DFT results

SrNiSi2 (R-3m) was studied in r2SCAN, where its field gradient Vzz (Sr) equals 0.21 ×10²¹ V/m², its field gradient's asymmetry (Sr) equals 0.00, its quadrupole coupling size (Sr) equals 1.55 MHz, its highest NQR line (Sr) equals 0.258 MHz, its field gradient Vzz (Ni) equals -1.18 ×10²¹ V/m² and its field gradient's asymmetry (Ni) equals 0.00.
Sr₃Cu₄Ge₄ (No. 71) was studied in r2SCAN, where its absorption of a small sphere in water (400 to 700 nm) equals 23 μm²/μm³ and its absorption of a small sphere in water (700 to 1350 nm) equals 9.3 μm²/μm³.
Within r²SCAN+rVV10, Zr₆CI₁₄ (No. 64) is found to have a calculated least direct gap of 0.96 eV and a calculated band gap with spin-orbit coupling of 0.89 eV.
Na3Bi3US8 (R-3m) was studied in r²SCAN+rVV10, where its mean electron mass equals 4.90 m_e.
Within r2SCAN, La3Zn4In2 (C2/m) is found to have a nearest neighbours (Zn–Zn) of 2.62 Å, a nearest neighbours (Zn–In) of 2.77 Å and a nearest neighbours (La–Zn) of 3.17 Å.
Ca₂Ru₂SnSi (No. 99) was studied in r2SCAN, where its nearest neighbours (Ru–Si) equals 2.40 Å, its nearest neighbours (Ru–Sn) equals 2.66 Å and its nearest neighbours (Ca–Ru) equals 2.97 Å.
Within r2SCAN, La₂FeGe₂ (No. 12) is found to have a field gradient Vzz (Fe) of 1.96 ×10²¹ V/m² and a field gradient's asymmetry (Fe) of 1.
Na3ErCl6 (P21/c) was studied in r²SCAN+rVV10, where its distance to the next valence band equals 0.00 eV.
Ta₂V₃Ru (No. 166) was studied in r2SCAN, where its shear modulus equals 94.7 GPa, its Young's modulus equals 251 GPa, its Poisson ratio equals 0.32, its density equals 11.4 g/cm³, its hydrostatic bulk modulus equals 235 GPa and its universal anisotropy index equals 0.06.
Cs₂PtNpO₆ (No. 139) was studied in HSE06, where its calculated least direct gap equals 1.60 eV.
Within r2SCAN, Ac₂Fe₂Ge₂N (No. 12) is found to have a net moment of 0.00 μB/atom.
CsAlCl₄ (No. 62) was studied in HSE06, where its calculated least direct gap equals 6.98 eV and its calculated band gap with spin-orbit coupling equals 6.97 eV.
Within r2SCAN, CrNi₁₄Ga (No. 123) is found to have a site moments (Cr) of -2.63 μB.
Within r2SCAN, TiRhIrCu (Pmmm) is found to have a log moment slope with log volume of 5.57 and a hydrostatic bulk modulus of 239 GPa.
Within r2SCAN, ZrCu3Zn (P21/m) is found to have a mean Bader basin volume (Zr) of 14.4 Å³, a mean Bader basin volume (Cu) of 14.3 Å³ and a mean Bader basin volume (Zn) of 13.7 Å³.
MgIn2Ga (P4/mmm) was studied in r2SCAN, where its width of hyperbolic range equals 0.00 eV and its mean interband ε2 from 800 to 2500 nm equals 86.